Formula & System & Functional & Remark & ε(+1/0) − E$_{VBM}$, 4H-SiC [eV] & +1/0 ionization level below the CBM of 4H-SiC [eV] & (+1/0) charge transition level above the a-SiO$_2$ VBM [eV] & Depth of the (+1/0) defect level below the conduction band edge of amorphous SiO$_2$ [eV] & ε(0/-1) − E$_{VBM}$, 4H-SiC [eV] & 0/-1 ionization level below the CBM of 4H-SiC [eV] \\
\hline
C interstitial near the SiO$_2$/4H-SiC(1-100) interface & 1.1 Å into the amorphous SiO2 from interface 1, bonded to 1 C + 1 O at charge +2, bonded to 1 O at charge -2 & HSE & one site in one model; includes a wider rearrangement of the stack; its rebonding leaves an atom further out short of a bond; this method missed its lab check & 1.50 & 1.63 & 3.68 & 3.79 & 2.77 & 0.36 \\